DFT results

| Formula | Case | Method | Remark | ⁶⁷Zn NQCC (C_Q) [MHz] |
|---|---|---|---|---|
| low-density non-crystalline InGaZnO$_4$ (mass density 5.53 g/cm³) | Zn atom (bonded to 4 O; to 5 O without the defect; 3.37 Å from the defect) at an O vacancy holding two H (charge 0; as two H on metals; the missing O was bonded to 1 Ga and 2 Zn; nearest metals Zn at 1.7 Å, Ga at 2.2 Å, Zn at 2.6 Å, Zn at 3.3 Å and Ga at 3.7 Å) | LAK on r2SCAN geometries | such values missed their lab check; a learned potential made the glass; includes a lasting rearrangement of the glass | -22.6 |